tetragonal (P42/nmc) Hf0.5Zr0.5O2 with Si on 18.8% of the cation sites, stress-free, one quasi-random Hf13Zr13Si6O64 cell by HSE (remark: not checked against measurements; the tetragonal cell is distorted, and is tetragonal only on average; the cell is held, and may deform if free) → mean electronic dielectric constant 4.28
vacancy-compensated N-doped Hf0.5Zr0.5O2 (monoclinic, P21/c) with 9.38% N on anion sites and 4.69% vacancies on O sites, stress-free, one quasi-random Hf16Zr16O55N6 cell by DFT-LDA (remark: not checked against measurements) → mean electronic dielectric constant 5.39